Computed values

crystal; symmetry; system; method; remark; result
clean Ge(001)-2×1, with its top layer of Si; -; reaction SiH3CH3(g) → SiH2CH3* + H* (dissociative adsorption) at the two atoms of one dimer (bare Si and bare Si), 2.56 nm² cell; r2SCAN+rVV10; -; "R(Si-Si) in the transition-state geometry, new bond 2.83 angstrom; d(H–Si) at the TS (bond formed) 1.60 angstrom; R(Si-H) in the transition-state geometry, bond broken 1.73 angstrom; lower bound on the imaginary frequency of the transition state 140 1/cm"
HfF4(100) with a single HfF4 unit added; -; ligand transfer F* + Hhfac → hfac* + HF, which hands hfac to the added Hf atom (originally bonded to 6 F), 1.52 nm² cell; r2SCAN+rVV10; "not checked against measurements; the product has a lower form"; "energy change of reaction, separated reactants to products after desorption -0.27 eV; desorption energy of the volatile product 0.58 eV"
LuRh3B2 (lutetium rhodium boride); P6/mmm, #191; (11-20) top surface, current along [0001], single crystal with fully diffuse surfaces; r2SCAN + a Boltzmann size-effect model; "not checked against measurements; its bulk resistivity comes from a calculation that missed its lab check"; "electrical resistivity as a 5 nm thin film at 295 K 19.0 μΩ·cm; electrical resistivity as a 10 nm thin film at 295 K 17.4 μΩ·cm; electrical resistivity as a 20 nm thin film at 295 K 16.6 μΩ·cm"
pristine RuAl (110) facet; -; "C atom (bonded to O and Mo; one of 3 alike) of intact adsorbed Mo(CO)6, coverage 1.00 per nm²"; RPBE ΔSCF on r2SCAN+rVV10 geometries; "its lab check passed, but had no case like this; at best metastable, as a reacted form is lower"; C 1s core-level binding energy (CLBE, Fermi-level reference, aligned to one measured peak) 285.74 eV
elementary step NH3* + F* → NH2* + HF* on Al/Ir-terminated IrAl(110); -; -; rev-vdW-DF2; -; "N-H separation at the saddle point for the dissociating bond 1.58 angstrom; dTS(H-F), forming bond 1.06 angstrom; imaginary frequency of the transition state (magnitude, rigid slab) 289 1/cm; net charge on the adsorbate at the saddle point (Bader partitioning) -0.79 e; zero-point energy correction to the forward activation energy -0.13 eV"
amorphous In-Zn oxide (In:Zn = 1:2); -; "In atom (neighbours O at 2.07, 2.12, 2.17 and 2.17 Å; nearest metal Zn at 3.09 Å; 1.96 Å from the defect) at an O vacancy (charge +1; the missing O was bonded to 4 In; nearest metals In at 1.9 Å, In at 2.0 Å, In at 2.5 Å, Zn at 2.9 Å and In at 3.0 Å)"; HSE06 on r2SCAN geometries; "not checked against measurements; a learned potential made the glass; it may ionize in a larger cell; this method's Ga and In couplings were 30 to 70% too small in two measured radicals; the isotropic part lacks core polarization; this form is never the stable one in HSE06"; "A_iso(¹¹⁵In) 767 MHz; principal hyperfine parameter Aii of ¹¹⁵In (smallest in magnitude) 737 MHz; intermediate-magnitude principal value of the ¹¹⁵In hyperfine tensor 742 MHz; largest-magnitude principal value of the ¹¹⁵In hyperfine tensor 822 MHz"
scission of surface-bound CH3C(C)(CH3)NH2 into surface-bound CH3C(C)CH3 and NH2 on Ru(0001); -; -; RPBE//rev-vdW-DF2; not checked against measurements; reaction energy relative to isolated adsorbed species, without coadsorbate interactions -0.31 eV
a Si dangling bond (backed by two Si and one O) with Sb in place of the Si near the interface of HfO2 on Si(001); -; 0.5 Å into the Si from interface 1, the upper (001) face of Si against HfO2; HSE06 hybrid DFT; one site in one model; "net spin magnetic moment in charge state -2 0.00 μ_B; closest-neighbor bond length of the Sb atom, to Si, charge state -2 2.506 angstrom; IAO charge of the Sb atom, charge state -2 -0.28 e"
ligand detachment step Al(CH3CH(CH2)CH3)2Br(ad) → Al(CH3CH(CH2)CH3)Br(ad) + CH3CH(CH2)CH3(ad) on the Al-terminated gamma-TiAl(110) slab; -; -; optB88-vdW//rev-vdW-DF2; the same calculation in rev-vdW-DF2 missed its lab check; "transition-state energy relative to the adsorbed reactant 0.08 eV; ETS − E(gas-phase reactant) -1.50 eV"
non-crystalline InGaZnO4; -; "O atom (bonded to 3 In; 1.56 Å from the defect) at an O vacancy holding two H (charge +2; as one H on metal and a hydroxyl; the missing O was bonded to 1 In, 1 Ga and 1 Zn; nearest metals Zn at 1.9 Å, Ga at 2.0 Å, In at 2.5 Å, Ga at 2.7 Å and Ga at 3.1 Å)"; r2SCAN meta-GGA; "not checked against measurements; a learned potential made the glass; without the cell's charged background, about 0.2 eV higher per unit of positive charge; with the core hole its sign may differ"; "O 1s BE shift (initial state only) vs. mean O BE of the defect-free film -0.38 eV; initial-state oxygen 1s core-electron binding energy minus that of the same atom without the defect 0.50 eV"
gas-phase reaction Ti(iBu)(OMe)3 → Ti(OMe)3 + iBu; -; -; a collision-limit estimate on CCSD(T)//PBE0-D3(BJ); not checked against measurements; "log10 of the upper limit to the high-pressure-limit rate constant (s⁻¹) at 200 °C -4.2; log10 of the upper limit to the high-pressure-limit rate constant (s⁻¹) at 300 °C 0.4; log10 of the upper limit to the high-pressure-limit rate constant (s⁻¹) at 400 °C 3.7"
gaseous BMe(NMe2); -; name: (dimethylamido)(methyl)boron; binary-encounter-Bethe (BEB) theory on Hartree-Fock orbitals with an ωB97M-V threshold; not checked against measurements; "8 eV total electron ionisation (EI) cross-section 0.215 Å²; 10 eV total electron ionisation (EI) cross-section 0.575 Å²; 12 eV total electron ionisation (EI) cross-section 1.05 Å²; 15 eV total electron ionisation (EI) cross-section 1.90 Å²; 20 eV total electron ionisation (EI) cross-section 4.57 Å²; 30 eV total electron ionisation (EI) cross-section 8.59 Å²"
amorphous mixed oxide of indium, gallium and zinc in the atomic proportions 1:1:4; -; "O atom (bonded to 1 In and 3 Zn; 3.96 Å from the defect) at interstitial H (charge -1; as a hydroxyl; nearest metals Zn at 2.5 Å, In at 2.5 Å, Zn at 2.6 Å, Zn at 2.6 Å and In at 2.7 Å)"; LAK on r2SCAN geometries; "such values missed their lab check; a learned potential made the glass; it may ionize in a larger cell; metals trap two of the electrons, and in HSE06 such forms are almost never as stable as charge +1; includes a lasting rearrangement of the glass"; ¹⁷O quadrupole coupling C_Q (eQV_zz/h) 2.25 MHz
hydroxylated α-Al2O3(0001) surface with 15.3 bridging OH groups per nm²; -; "surface O atom (bonded to 2 Al, and to Al of the adsorbate; accepting an H bond from O; level with the adsorbate-free surface's top heavy atom; one of 2 alike) beside the adsorbed product of the step (O)2AlMe* + H2O → (O)2Al(OH)* + CH4 (earlier: AlMe3 monomer binds at O-H and loses Me as CH4, then the grafted group loses Me as CH4 to another O-H), coverage 0.73 per nm²"; r2SCAN on r2SCAN+rVV10 geometries; the product may have lower forms; "initial-state Bader charge of O (no core hole) -1.65 e; Bader charge of O with the core hole (hole charge included) -0.93 e; range of initial-state O 1s core-level shifts among like atoms (max − min) 0.07 eV"
ZnCl2 adsorbed on α-cristobalite SiO2(101) with 4.9 single silanols per nm²; -; coverage 0.61 per nm², intact; r2SCAN+rVV10; -; "total Bader charge summed over the adsorbate atoms, net of nuclear charge -0.02 e; E_vac(after adsorption) − E_vac(before adsorption) 0.61 eV"
HfO2 (hafnium oxide); Pca2_1, #29; V_Hf-V_O complex, charge -3, spin 1/2, on the O site with 3 Hf at a mean 2.10 Å, about C1 symmetry; PBEsol on HSE06 geometries; the electron may be partly the host's own; "total spin population on the Hf atoms 0.62 electrons; total spin population on the O atoms 0.38 electrons"
one F atom on free-standing monovacancy (V_C) graphene; -; -; rev-vdW-DF2 on r2SCAN+rVV10 geometries; "r2SCAN+rVV10 missed the one such barrier measured; only between two bound sites, not for getting free; partly strain, at r2SCAN+rVV10's lattice constant"; energy barrier from its landing spot through the sheet to the opposite side 3.05 eV
gadolinium-doped tetragonal HfO2 (space group P42/nmc) with Gd on 6.25% of its cation sites and compensating vacancies on 1.56% of its O sites; -; stress-free, one quasi-random Hf30Gd2O63 cell; DFT-LDA; "the same calculation in r2SCAN+rVV10 missed its lab check; the cell is held, and may deform if free; functionals disagree widely"; "direction-averaged clamped-strain static permittivity 42.1; smallest principal component of the clamped static dielectric tensor 22.5; intermediate principal clamped static permittivity ε^S 46.2; largest principal low-frequency dielectric constant, clamped (fixed strain) 57.5"
the gas-phase reaction Cr(CO)5(N2) → Cr(CO)4(N2) + CO; -; -; a collision-limit estimate on ωB97M(2)//PBE0-D3(BJ); not checked against measurements; "log10 of the upper limit to the high-pressure-limit rate constant (s⁻¹) at 200 °C -0.7; log10 of the upper limit to the high-pressure-limit rate constant (s⁻¹) at 300 °C 2.7; log10 of the upper limit to the high-pressure-limit rate constant (s⁻¹) at 400 °C 5.1"
Si2CN4; Aea2; H on N's site, on the 8b site with 1 C neighbours at a mean 1.21 Å; HSE06 hybrid DFT; "a further charge may be stable; the carriers may be the host's own; a charge may not be stable"; lowest value of q among the stable charge states -2 e
GaAs (F-43m) with S replacing 1.56% of the As atoms (3.4×10²⁰ cm⁻³); -; periodic array of neutral dopants, at the undoped r2SCAN lattice, no spin-orbit coupling; TASK on r2SCAN geometries; not checked against measurements; "rigid-band EF − E_CBM of the pure host at equal electron concentration 0.539 eV; Fermi-level density of states N(EF) for the same number of electrons in rigid host bands 2.5e+21 per eV per cm³"
the reaction SiCl3OC(CH3)(CHC(CH3)(O))* → acac* + SiCl3* on Si-terminated NiSi2(111); -; acac: acetylacetonate; rev-vdW-DF2; "this method missed its lab check; a lower, chelated state may have been missed; only an estimate, as no saddle converged"; transition-state energy relative to the adsorbed reactant 1.17 eV
gaseous InCl2(OtBu); -; name: (tert-butoxo)dichloroindium; ωB97X-D3(BJ); -; "charge on the In atom from Hirshfeld population analysis (HPA) 0.69 e; Hirshfeld charge on each Cl atom -0.24 e; sum of Hirshfeld atomic charges over the tert-butoxido ligand -0.21 e"
the second transition state in the aqueous oxidation of the Si-H bond of Si(OSiH3)2(SiH3)-H (a cluster model of silicon's native oxide) by peracetic acid; -; "3 further explicit waters, etchant at 1 mol/L, multistep oxidation; at this point: H-O forms, Si-H breaks, O-O breaks and H transfer"; ωB97M-V/SMD//B3LYP-D4; -; "Wiberg index of the scissile Si–H bond to the leaving group 0.61; central Si atomic charge (IAO) 1.26 e; IAO charge on the leaving H -0.20 e"
Si; -; S_Si-Ni_i complex, net spin 0 μB at charge 0 and 1 μB at charge -1, in a metastable form at charge 0; DD-r2SCAN; "it has rearranged away from the named sites; such values missed their lab check"; "emission bandwidth at 0 K for electron capture by a center of charge 0 0.11 eV; spectral width of the emission at T = 0 K (h⁺ capture, initial q = -1) 0.11 eV"
gas-phase dissociative ionization e⁻ + TiMeCl3 → TiMeCl2⁺ + Cl + 2 e⁻; -; -; r2SCAN-D4//ωB97X-D3(BJ); not checked against measurements; thermochemical reaction threshold ΔE(0 K) 12.47 eV
the gas-phase dissociative ionization e⁻ + SiHMeCl → SiHMe⁺ + Cl + 2 e⁻; -; -; B2GP-PLYP-D3(BJ)//ωB97X-D3(BJ); not checked against measurements; thermochemical reaction threshold ΔE(0 K) 11.97 eV
Pt5HgP (platinum mercury phosphide); P4/mmm, #123; r2SCAN structure; r2SCAN + SOC + Boltzmann transport with a constant mean free path; the same calculation in r2SCAN missed its lab check; "Hall carrier density at 295 K from the absolute value of the average Hall coefficient 1.42 ×10²² cm⁻³; μH(295 K) per nm of mean free path 2.56 cm2/V·s"
ZnO (zinc oxide); -; Fe_i center; r2SCAN meta-GGA; -; "nearest-neighbour distance dNN of Fe (neighbour: O), charge +3 1.84 angstrom; nearest-neighbour distance dNN of Fe (neighbour: O), charge +2 1.86 angstrom; nearest-neighbour distance dNN of Fe (neighbour: O), charge +1 1.81 angstrom"
single water molecule incorporated molecularly or as two hydroxyl groups in amorphous indium gallium zinc oxide (In:Ga:Zn = 1:3:2); -; at a site beside a void where it rests at charge 0 as two hydroxyls, with O bonded to Ga at 1.94 Å, In at 2.32 Å, and O bonded to Ga at 1.89 Å, In at 2.17 Å; DD-PBE0; "a learned potential made the glass; not checked against measurements, and a related check on crystals missed; one site in one model"; E_2OH − E_molecule -0.21 eV
NH/TiN(111) (1 ML, adsorbed at the next-layer N sites); -; MoO2Cl2 adsorbed, 0.93 nm² cell; transition-state theory on rev-vdW-DF2//r2SCAN+rVV10; "not checked against measurements; crowded by its periodic images; the adsorbed molecule is an ion"; "activation energy for molecular desorption from the Arrhenius equation at 250 °C 0.81 eV; base-10 logarithm of the rate constant for desorption of the intact molecule in s⁻¹ at 150 °C 6.4; base-10 logarithm of the rate constant for desorption of the intact molecule in s⁻¹ at 250 °C 8.3; base-10 logarithm of the rate constant for desorption of the intact molecule in s⁻¹ at 350 °C 9.5; base-10 logarithm of the rate constant for desorption of the intact molecule in s⁻¹ at 450 °C 10.4"
a-SiC:H with 42 at.% H (modeled as Si40C44H60); -; reaction Si-H + H2 → Si-H + H2 of one molecule with one Si-H bond, at one 1.49 Å bond picked for a low transition state, with the attacked Si bonded to 1 H and 3 C, and the leaving H to 1 Si; r2SCAN+rVV10; the glass is a bond-switching model; ZPE correction to the energy of the reactant complex (relative to the isolated molecule and pristine glass) 0.09 eV